compound; symmetry; system; functional; result
HfTa2Nb2; R-3m; -; PET-MAD-S 1.6 (machine-learned potential); bulk modulus 125 GPa
Sn2Ge3C; P3m1, trigonal; B substituting for C, 1/4 substitution; GGA-PBEsol; substitution energy E_sub -1.37 eV